{"compound": "ZnInGaO4", "space_group": "R3m, #160", "system": "iron interstitial (Fe_i)", "method": "r2SCAN with HSE06 band edges", "remark": "a lower state may be missing; a further charge may be stable", "lowest stable charge state q [e]": 0.00}
{"compound": "the reaction Ti(CH3)Cl3* → TiCl3* + CH3* on N/Ti-terminated TiN(100)", "method": "optB88-vdW//rev-vdW-DF2", "remark": "this method puts whole depositions too far uphill", "energy of reaction with all species adsorbed separately [eV]": 0.96}
{"compound": "α-cristobalite SiO2(101) surface with 4.9 OCH3 groups per nm²", "system": "reaction SiMe3(NMe2) → SiMe3* + NMe2* (opening one of the surface's Si-O bonds; SiMe3(NMe2) = (dimethylamino)trimethylsilane), in-plane cell area 1.63 nm²", "method": "rev-vdW-DF2//r2SCAN+rVV10", "remark": "r2SCAN+rVV10 missed its lab check on barriers; a lower path may exist", "transition-state energy relative to the separated reactants [eV]": 2.87}
{"compound": "the third intermediate in the aqueous cleavage of the Si-O bond of Si(OSiH3)(OH)2-OSiH3 (a cluster model of SiO2) by NH3", "system": "3 further explicit waters, etchant at 1 mol/L, associative path; at this point: adduct", "method": "ωB97M-V/SMD//B3LYP-D4", "Si-O WBO (bond to leaving group)": 0.25, "central Si atomic charge (IAO) [e]": 1.81, "IAO charge on the leaving O [e]": -0.85, "Wiberg bond index of the newly formed Si–N bond": 0.44}
{"compound": "IrSi(011) slab with one Ga atom substituted at the Ir site 0.8 Å below its Si-terminated surface", "system": "indexed with b < a < c, Ga off-site after relaxation", "method": "rev-vdW-DF2", "Ga height above the topmost atoms of the clean surface [Å]": 0.51, "distance of Ga from the ideal lattice position [Å]": 1.51, "nearest-neighbor Ga–Ir distance [Å]": 2.56, "nearest-neighbor Ga–Si distance [Å]": 2.71, "atoms-in-molecules (AIM) charge of gallium [e]": 0.39, "maximum host-atom displacement Δr_max [Å]": 0.23}
{"compound": "polar orthorhombic (Pca21) HfO2 with Ti on 6.25% of the cation sites", "system": "(111) film at +2% biaxial strain, one quasi-random Hf30Ti2O64 cell, single domain, axis 1 the long one and 3 along the polarization as counted from fluorite", "method": "LDA", "remark": "not checked against measurements", "elastic tensor component C11 [GPa]": 309, "elastic tensor component C22 [GPa]": 382, "elastic tensor component C33 [GPa]": 382, "elastic tensor component C23 [GPa]": 113, "elastic tensor component C13 [GPa]": 80, "elastic tensor component C12 [GPa]": 105}
{"compound": "bare NiAl(110)", "system": "F atom (in C4F4; bonded to C; F-C 1.37 Å; one of 2 alike) of reacted hexafluorobutadiene (split into 2 × F (on Al) and C4F4 (on Al and Ni)), coverage 1.08 per nm²", "method": "RPBE ΔSCF on r2SCAN+rVV10 geometries", "remark": "not checked against measurements; other products may be lower", "F 1s binding energy plus the adsorbate-free surface's work function, minus the 1s binding energy of F bonded to C in gaseous C4F6 at 1.31 Å from its heavy neighbor [eV]": -4.35}
{"compound": "bixbyite In2O3", "system": "nickel incorporated on the indium sublattice (Ni_In), charge 0, spin 1/2, on the In site with 6 O at a mean 2.18 Å, about Ci symmetry, nucleus: In with 6 O at 2.13 to 2.24 Å, 3.27 Å from the atom with the most spin, mean of 2 alike", "method": "r2SCAN on HSE06 geometries", "remark": "the isotropic part lacks core polarization", "Fermi contact hyperfine parameter a of ¹¹⁵In [MHz]": 0.40, "axial component of the ¹¹⁵In hyperfine tensor, (A∥ − a_iso)/2 [MHz]": 0.39}
{"compound": "Si(111), with one F on each top Si atom", "system": "etch step F2(g) → F (on a further Si) + F (on its neighbour Si and a further Si), with the surface's Si-Si parted (the first reaction of F2 near the Si-Si back bond of (*Si)2SiF2; once the site has reacted with 1 F2), 1.15 nm² cell", "method": "transition-state theory on RPBE//r2SCAN+rVV10", "remark": "r2SCAN+rVV10 missed its lab check on barriers; a lower path may exist; an adsorbed atom starts beneath the surface; another bond may react more easily", "base-10 logarithm of the forward rate per unoccupied site in s⁻¹, from the gas at 1 Torr, 25 °C": -4.1, "base-10 logarithm of the forward rate per unoccupied site in s⁻¹, from the gas at 1 Torr, 250 °C": -0.8, "base-10 logarithm of the forward rate per unoccupied site in s⁻¹, from the gas at 1 Torr, 600 °C": 1.1}
{"compound": "CuAl (100)", "space_group": "C2/m, #12", "system": "outer planes as cut: Cu/AlCu/Cu/Al at depths of 0.0/1.1/2.2/2.3 Å, axes: 12.1 × 4.1 × 6.9 Å", "method": "r2SCAN+rVV10//rev-vdW-DF2", "remark": "not checked against measurements", "specific surface energy (at mid-range chemical potentials) [J/m²]": 2.4}
{"compound": "polar orthorhombic (Pca21) ZrO2 with N on 1.56% of the anion sites and F on 1.56% of the anion sites", "system": "fully relaxed Zr32O62NF supercell", "method": "r2SCAN+rVV10", "remark": "not checked against measurements", "orientationally averaged ε_∞": 5.08}
{"compound": "Σ5 (210)[001] symmetric tilt grain boundary of Cu3Au-type Al3Sc with substitutional Ru on Al sites", "system": "boundary loaded with 0.89 solute atoms per nm²", "method": "r2SCAN + Landauer transport", "remark": "this method missed its lab check on pure metals' clean boundaries; may not be converged", "solute contribution to the specific grain boundary resistance [fΩ m²]": 0.65, "area-specific resistance [fΩ m²]": 2.18, "average reflection probability R [%]": 55.7, "G/A (Landauer) [×10¹⁵ S/m²]": 0.2552}
{"compound": "K3Au5Tl", "space_group": "Imma", "system": "r2SCAN structure, axes a < c < b", "method": "HSE06", "Sharvin conductance per unit area through the (111) plane [×10¹⁵ S/m²]": 0.201}
{"compound": "nitrogen atom replacing sulfur in a free-standing GaS monolayer", "method": "dielectric-dependent range-separated hybrid r2SCAN", "most stable charge state for E_F at midgap [e]": -1, "highest stable charge state [e]": 1, "minimum stable defect charge q_min [e]": -1}
{"compound": "clean Cu(111)", "system": "ordered monolayer of the sulfonic acid C18H38O3S (R-SO3H → RSO3* + ½ H2, R = octadecyl), grafting density 4.55 molecules/nm², 1 per simulation cell", "method": "rev-vdW-DF2", "remark": "this kind of calculation missed its lab check; such tilts were far too large", "tail-group tilt (from surface normal) [deg]": 39}
{"compound": "gas-phase reaction Ti(NMe2)3(OEt) → Ti(NMe2)2(OEt) + NMe2", "method": "PBE0-D3(BJ)", "reactant Ti-N distance to the leaving group [Å]": 1.897, "total WMBO to the leaving ligand": 0.96, "relaxed force constant of the bond that breaks [N/m]": 306, "net Bader charge on the leaving group in the reactant [e]": -0.52, "unrelaxed electronic dissociation energy [kJ mol⁻¹]": 356}
{"compound": "amorphous HfO2 with 6.7 OH per nm²", "system": "reaction HexSH → C6H13S* + H* (by S-H scission; HexSH = hexanethiol), 1.19 nm² cell", "method": "HSE06-D3(BJ)//r2SCAN+rVV10", "remark": "not checked against measurements; one patch of a glass that a learned potential made; other bonds change too", "reaction energy from the separated reactants to the adsorbed products [eV]": -1.18}
{"compound": "baddeleyite (ZrO2)", "system": "chromium incorporated on the zirconium sublattice (Cr_Zr), N↑ − N↓ equivalent to 2 μB at q = 0 and 3 μB at q = -1", "method": "r2SCAN", "remark": "such values missed their lab check", "lattice relaxation energy in charge state 0, starting from the relaxed structure of charge state -1 [eV]": 0.92, "mean number of phonons emitted (Huang–Rhys factor) on relaxing in charge state 0 from the charge -1 geometry": 18, "effective phonon energy at charge 0, 0/-1 configuration coordinate [meV]": 44, "lattice relaxation energy in charge state -1, starting from the relaxed structure of charge state 0 [eV]": 1.11, "mean number of phonons emitted (Huang–Rhys factor) on relaxing in charge state -1 from the charge 0 geometry": 22, "effective phonon energy at charge -1, 0/-1 configuration coordinate [meV]": 44}
{"compound": "3C-SiC", "space_group": "F-43m", "system": "interstitial B, charge +1, no free-carrier scattering, 1e20 defects/cm³", "method": "r2SCAN + T-matrix and Boltzmann transport", "remark": "this method missed its lab check on dopants that give free carriers; the defect's scattering is probably a little low", "mean defect-induced phonon scattering rate at 2 THz [ns⁻¹]": 0.087, "mean defect-induced phonon scattering rate at 3 THz [ns⁻¹]": 0.49, "mean defect-induced phonon scattering rate at 4 THz [ns⁻¹]": 1.9, "mean defect-induced phonon scattering rate at 6 THz [ns⁻¹]": 22, "mean defect-induced phonon scattering rate at 8 THz [ns⁻¹]": 110, "mean defect-induced phonon scattering rate at 12 THz [ns⁻¹]": 120}
{"compound": "isolated Ne⁰–Mg⁰ atom pair", "system": "lowest-lying state found, central collision (b = 0), energy in the centre-of-mass frame", "method": "scalar-relativistic LDA", "remark": "not checked against measurements", "internuclear separation at closest approach for E = 1 eV [Å]": 1.798, "internuclear separation at closest approach for E = 3 eV [Å]": 1.495, "internuclear separation at closest approach for E = 10 eV [Å]": 1.230, "internuclear separation at closest approach for E = 30 eV [Å]": 1.011, "internuclear separation at closest approach for E = 100 eV [Å]": 0.772, "internuclear separation at closest approach for E = 300 eV [Å]": 0.513}
{"compound": "aqueous Si–Si hydrolysis of the silicon model cluster Si(OH)3–SiH3", "system": "associative route in pure H₂O, 6 explicit waters in addition to the reactants", "method": "PBE0-D3(BJ)/SMD//B3LYP-D4", "remark": "this method missed its lab check; the change with temperature is unreliable", "decadic logarithm of the Eyring–Polanyi rate per bond in s⁻¹ at 80 °C in neat water": -1.0, "decadic logarithm of the Eyring–Polanyi rate per bond in s⁻¹ at 160 °C in neat water": -0.2}
{"compound": "amorphous multicomponent oxide with In, Ga and Zn cations in a mole ratio of 2:1:3", "system": "O atom (bonded to 2 In and 2 Zn; 3.31 Å from the defect) at interstitial H (charge -1; as H on metal; nearest metals Ga at 1.7 Å, Zn at 2.0 Å, Zn at 2.4 Å, Zn at 2.8 Å and Zn at 3.2 Å)", "method": "HSE06 on r2SCAN geometries", "remark": "such values missed their lab check; a learned potential made the glass; usually not the lowest form at this charge", "oxygen-17 quadrupolar coupling C_Q [MHz]": 3.53}
{"compound": "Si(CH3)(NH2)2–NHSiH3 + H2O (aqueous Si–N cleavage assisted by H3PO4, SiCN cluster model)", "system": "associative attack at 1 molar etchant, with 3 more water molecules included explicitly", "method": "LC-ωPBE-D3(BJ)/SMD//B3LYP-D4", "remark": "this method missed its lab check; the change with temperature is unreliable; probably overstates the barrier, as another protonated group would leave first; ωB97M-V's Si-N barriers are far below those from measured etch rates", "log10 of the per-bond transition state theory rate in s⁻¹ at 80 °C in 1 M etchant": 6.0, "log10 of the per-bond transition state theory rate in s⁻¹ at 160 °C in 1 M etchant": 7.1}
{"compound": "monoclinic Ga2O3", "system": "vacant gallium site (Va_Ga), charge -2, spin 1/2, on the Ga site with 4 O at a mean 1.84 Å, about Cs symmetry, nucleus: Ga with 6 O at 1.92 to 2.05 Å, part of the defect, 3.64 Å from the atom with the most spin", "method": "HSE06", "remark": "the state is in doubt; the isotropic part lacks core polarization", "⁶⁹Ga A-tensor eigenvalue of least magnitude [MHz]": -0.53, "⁶⁹Ga principal hyperfine coupling constant (second largest in magnitude) [MHz]": -1.72, "largest-magnitude principal value of the ⁶⁹Ga hyperfine tensor [MHz]": -1.77}